First-principles data

| formula | symmetry | system | method | remark | result |
|---|---|---|---|---|---|
| Ni2Al3Ge | Pnma | - | DFT-r2SCAN | - | density 5.09 g/cm³; energy above competing phases 92 meV/atom; cohesive energy 4.43 eV/atom; states at Fermi level 0.36 per eV per atom |
| Sc2Hf3N4 | P-3m1 | - | DFT-r2SCAN | - | density 9.84 g/cm³; energy above competing phases 11 meV/atom; cohesive energy 7.03 eV/atom; states at Fermi level 0.34 per eV per atom |
| CuAu-ordered Ga0.5Al0.5N | P-4m2 | temperature: 300 | Boltzmann equation in r²SCAN | - | mean lattice thermal conductivity in r2SCAN at 300 K 145.1 W/(m K); lattice thermal conductivity in its worst direction at 300 K by the Boltzmann equation in r2SCAN 118.58 W/(m K); ratio of the best direction's lattice thermal conductivity to the worst's at 300 K by the Boltzmann equation in r2SCAN 1.34; mean width of the phonons, as a share of their frequency, at 300 K by the Boltzmann equation in r2SCAN 0.33 %; share of the lattice thermal conductivity that is tunnelling between modes at 300 K by the Boltzmann equation in r2SCAN 0.04 % |
| Ag2MgSiS4 | I-4 | - | HSE06+D3 | - | theoretical band gap 3.07 eV |
| ordered AuCd0.75Zn0.25 | Pmma | - | DFT-r2SCAN | - | shear modulus 20 GPa; Young's modulus 57 GPa |
| InAlO3 | P6_3/mmc | - | DFT-r2SCAN | - | volume 10.9 Å³/atom |
| AcAlN2 | P2_12_12_1 | - | DFT-r2SCAN | without LO-TO splitting | highest zone-center phonon frequency 781 cm-1 |
| Pt2Cu5Be5 | P4/nmm | - | DFT-r2SCAN | - | density 9.89 g/cm³; energy above competing phases 22 meV/atom; cohesive energy 4.48 eV/atom; states at Fermi level 0.29 per eV per atom |
| Li2La2Pr4Ga | I4/mmm | - | DFT-r2SCAN | - | volume 31.6 Å³/atom |
| Mg2HgSe3(01-13) | P3m1 | - | DFT-r2SCAN | - | surface energy 0.45 J/m2 |
| Ba2MgIrO6(311) | Fm-3m | - | DFT-r2SCAN | - | surface energy 1.26 J/m2 |
| B2 CoGa | Pm-3m | - | r²SCAN, from the optical spectrum | - | plasma energy of the free electrons 4.62 eV |